Computed values

Formula; Symmetry; Method; Result
Ca2Au3GaAl4; #115; r²SCAN; "interband contribution to ε2 at 3 eV 8.6; interband contribution to ε2 at 5 eV 5.0"
C24H34O2S2; #2; r2SCAN+rVV10; atomic volume 8.7 Å^3/atom